Computed values

formula  symmetry  case  functional  remark  result
Fe₂Zr₃Si₄(010) surface  C2/m  3.9 Å film  HSE  -  theoretical band gap Eg 0.0 eV
BaPdBiSb  P2₁/m  -  r²SCAN  -  DOS within ~0.4 eV of EF 0.382 states/eV per atom
MnP-type VS  -  -  GGA-PBEsol  -  reflectance (589 nm) 54.98 %; real part of the complex refractive index at 589 nm 3.196; real part of the complex refractive index at 193 nm 2.341; k at 193 nm 1.966
ordered Mg₀.₅Hg₀.₅Se  Pmn2₁  iodine substituting for selenium (next to 1 Hg and 3 Mg), 1 in 16  r²SCAN  -  lattice constant a 4.357 Å; b-axis length 8.606 Å; cell length c 6.130 Å; doped-site bond distance d_avg, averaged over the 4 nearest neighbours 3.026 Å; ΔV_atom/V_atom 3.243 %
B₅P₂AsSb₂(100) surface  C2  15.3 Å film  HSE  -  electron affinity χ 4.3 eV
BaBi₃(311) surface  Pm3̄m  9.1 Å film  vdW-DF3-opt2  doubtful  DOS within ~0.2 eV of EF 0.444 states/eV per atom
Zr₅CdPb₃  P6₃/mcm  -  GGA-PBEsol  -  DOS within ~0.4 eV of EF 0.754 states/eV per atom
scheelite HfGeO₄  -  -  RS-DDH  -  theoretical max. energy gap near EF 6.779 eV; theoretical occupied-unoccupied gap 6.779 eV
TaCo5  Cmmm  (100) surface, 7.1 Å film  r²SCAN  -  surface energy σ 2.6 J/m2
PuCu₂Si₂  I4/mmm  -  HSE12s  not the ground state  theoretical band gap Eg 0.0 eV
K₂OsBr₆(001) surface  C2/m  5.9 Å film  GGA-PBEsol  -  surface energy σ 0.1 J/m2
SrCo₂C₂  I4/mmm  manganese substituting for cobalt, 1 in 10  HSE  doubtful: it includes the strain energy of another functional's geometry  substitution energy E_sub 0.7 eV
InNbO₃  -  neutral vacancy on the indium sublattice in a sheet, 30-atom cell  GGA-PBEsol  doubtful  VBM depth below vacuum 5.4 eV
ordered CaS₀.₈Se₀.₂(100) surface  C2/m  11.6 Å film  MACE-MPA-0+D3(BJ) (machine-learned potential)  -  surface energy σ 1.5 J/m2
CdHgOSe  Pca21  (100) surface, 13.4 Å film  HSE12s+SOC  -  theoretical smallest direct gap 1.036 eV
RbC₃O₃  C2/m  -  HSE  -  lattice constant a 12.60 Å; b-axis length 8.417 Å; cell length c 3.999 Å